{"formula": "Ti₂InN MAX phase(0001)", "xc": "PET-MAD, on structures that it relaxed and DFT didn't", "remark": "on the Ti side of (0001), with the saddle 2.13 eV below the gas", "barrier to splitting gaseous CO by a learned potential, which relaxed the structures [eV]": 0.00}